Simulation summary

vdW-DF-C09 predicts that the Pt_Ni defect (site 3 of 3) in intermetallic PdNi5 in #164 (x_Pt = 5%) has a DOS within ~0.4 eV of EF of 1.509 states/eV per atom, a spin polarisation in the vicinity of the Fermi level of -62.57 %, a total spin magnetic moment of the cell of 13.94 Bohr magnetons and a largest single-site spin moment (m_max) of 0.721 Bohr magnetons.
HSE06+D3(BJ) predicts that the neutral v_Se defect (next to 1 Hf and 2 Ta) in Hf3TaS2Se6 in #10 (supercell of 36 atoms) has a DOS within ~0.4 eV of EF of 0.193 states/eV per atom.
r2SCAN+D3(BJ) gives a 2D slab of In3GaSe3S in #26 (1-layer) a ΔHf of -0.6 eV atom⁻¹.
HSE06 predicts that a sheet of CoSb2F12 in P-1 (1 layer) has a net magnetic moment μ of 0.2 μB/atom.
MACE-MPA-0 (machine-learned potential) predicts that the Ti_Pt defect in fct CoPt (1 of 16 replaced) has a substitution energy of -1.2 eV.
optB88-vdW predicts that the neutral v_Si defect (site 2 of 2) in SnSi3C2Ge2 in #5 (pure-element reservoirs, 32-atom supercell) (remark: doubtful: it includes the strain energy of another functional's geometry) has a formation enthalpy of 2.8 eV.
r2SCAN+D3(BJ)-ATM+SOC predicts that the (110) face of CaCuAs (calcium copper arsenide) in #109 (5.8 Å slab) has a theoretical VBM–CBM gap of 0.7 eV.
PET-OMat-S+D3(BJ) (machine-learned potential) gives the (10-11) face of potassium metathioborate in #167 (10.7 Å slab) an E_surf of 0.3 J m⁻².
r2SCAN gives the Zr_Sc defect (site 3 of 3) in Sc3InN4 (scandium indium nitride) in #65 (1 of 12 replaced) a lattice parameter a of 6.423 Å, a lattice parameter b of 12.87 Å, a unit cell dimension c of 4.549 Å, an average bond length at the dopant site (6 nearest neighbors) of 2.257 Å and an atomic volume change ΔΩ/Ω0 of 0.339 %.
r2SCAN+D3(BJ) predicts that a sheet of ZrF4 in Ccce (2 layers) has a hole effective mass mh* harmonically averaged over directions of 2.147 m₀.
PBEsol+DMFT predicts that the (001) face of intermetallic MnAu2Ag6 in #12 (12.1 Å slab) has a maximum long-time d-shell magnetic moment in the paramagnetic phase of 3.878 Bohr magnetons and a maximum equal-time d-shell moment of 3.945 Bohr magnetons.
PET-MAD-S 1.6+D3(BJ) (machine-learned potential) gives CaPS3 in #148 a stiffness matrix element C44 of 8.17 GPa and an isotropic Poisson ratio (VRH) of 0.258.
r2SCAN predicts that the (101) face of intermetallic Y3Rh2Ag in #123 (9.7 Å slab) has a DOS within ~0.2 eV of EF of 0.772 states/eV per atom.
r2SCAN gives the (001) face of BaIr4Ge6 (barium iridium germanide) in #121 (4.5 Å slab) a DOS within ~0.2 eV of EF of 0.500 states/eV per atom.
r2SCAN predicts that a 2D slab of In2PbF4 (indium lead fluoride) in #139 (1-layer) has an ionisation energy of 5.5 eV.
r2SCAN predicts that the (110) face of Cd2HgSSe2 in #36 (12.8 Å slab) has an ionisation energy of 5.9 eV.